Computed values

1. bare W(110) versus amorphous SiO2 with 4.1 OH per nm², initial uptake of MoOCl4 after the inhibitor 3-hexyne (100 Pa; a layer with a one-molecule gap in each cell wherever it stays), precursor at 10 Pa: transition-state theory on rev-vdW-DF2//r²SCAN+rVV10 (no better than guessing on published processes) (remark: this method missed its lab check on sticking probabilities; first steps on ideal surfaces, not a film's selectivity; one patch of a glass that a learned potential made; the slab has a lower form; this approach missed its lab check on selectivity; uptake on W(110) may be too high) log10 of the relative uptake rate on W(110) versus SiO$_{2}$ at 250 °C 2.3, log10 of the relative uptake rate on W(110) versus SiO$_{2}$ at 400 °C 2.9, log10 of the relative uptake rate on W(110) versus SiO$_{2}$ at 550 °C 3.2